Computed values

crystal, case, method, remark, result
amorphous In-Ga-Zn-O (In:Ga:Zn = 10:1:1), "O atom (bonded to 3 In and 1 Ga; to 3 In without the defect; 2.63 Å from the defect) at interstitial H (charge -1; as H on metal; nearest metals In at 1.8 Å, In at 2.1 Å, In at 2.8 Å, In at 2.8 Å and In at 2.8 Å)", HSE06 on r2SCAN geometries, such values missed their lab check; a learned potential made the glass; usually not the lowest form at this charge, ¹⁷O quadrupolar coupling constant C_Q -2.05 MHz
clean Si(111)-2×2 with adatoms, "reaction SiH3CH3(g) → SiH3* + CH3* (dissociative adsorption; SiH3 goes to the Si rest atom and CH3 to the Si adatom) at an adatom and the nearest rest atom (bare Si and bare Si), 1.54 nm² cell", HSE06-D3(BJ)//r2SCAN+rVV10, r2SCAN+rVV10 missed its lab check on barriers, barrier height ΔE‡ referenced to the adsorbed reactant state 1.12 eV; transition-state energy relative to the separated reactants 0.66 eV; reverse barrier 2.92 eV; largest energy rise from any state to any later state along the reaction coordinate 1.12 eV
monoclinic HfO₂, "Sr_Hf–N_O, charge +2, at a 3-fold site of O, C1 symmetry, local vibrational mode: the 2nd highest of 2", HSE06 at r2SCAN's lattice, "its lab check passed, but had no case like this", vibrational wavenumber in the harmonic approximation using a cell with 96 sites and a single k point 973 cm^-1
the gas-phase dissociation CoCl2(NH3) → CoCl(NH3) + Cl, -, B2GP-PLYP-D3(BJ)//ωB97X-D3(BJ), not checked against measurements; spin-contaminated, bond dissociation energy D_0 3.43 eV
clean Ru(0001) compared with amorphous HfO₂ with an OH density of 6.7 nm⁻², "initial uptake of tetrakis(dimethylamido)hafnium after the inhibitor diethyl sulfide (100 Pa; a layer with a one-molecule gap in each cell wherever it stays), precursor at 10 Pa", transition-state theory on rev-vdW-DF2//r2SCAN+rVV10 (no better than guessing on published processes), "this method missed its lab check on sticking probabilities; first steps on ideal surfaces, not a film's selectivity; one patch of a glass that a learned potential made; this approach missed its lab check on selectivity; uptake on Ru(0001) is rough", log10(R_Ru(0001)/R_HfO₂) for uptake at 150 °C -6.5; log10(R_Ru(0001)/R_HfO₂) for uptake at 250 °C -7.3; log10(R_Ru(0001)/R_HfO₂) for uptake at 350 °C -7.6
gaseous FeBr(CO)2, name: bromodicarbonyliron, ωB97M-V//ωB97X-D3(BJ), spin-contaminated, Fe-centred 3d character of the orbital holding the additional electron in the structurally relaxed anion 46 %; C-centred 2p character of the orbital holding the additional electron in the structurally relaxed anion 32 %; O-centred 2p character of the orbital holding the additional electron in the structurally relaxed anion 18 %; excess-electron orbital weight outside the occupied free-atom shells (relaxed anion) 4 %; RMS orbital radius of the additional electron in the relaxed negative ion 1.7 Å
the second transition state in the aqueous cleavage of the Si-Si bond of Si(SiH3)(PH2)(OH)-SiH3 (a cluster model of silicon with phosphorus) by HF2⁻, "3 further explicit waters, etchant at 1 mol/L, associative path; at this point: Si-Si breaks and 3 H transfers", B3LYP-D4/C-PCM, -, Si-Si bond distance (bond to the leaving group) 3.571 Å; absolute value of the imaginary frequency 72 cm^-1
Ca/Zr co-doped rocksalt AlN with 12.5% Ca and 12.5% Zr on the cation sites, "stress-free, one quasi-random Al36Ca6Zr6N48 cell", r2SCAN+rVV10, -, average QTAIM atomic charge of Al 2.52 e; average QTAIM atomic charge of Zr 2.35 e; average QTAIM atomic charge of Ca 1.39 e; average QTAIM atomic charge of N -2.35 e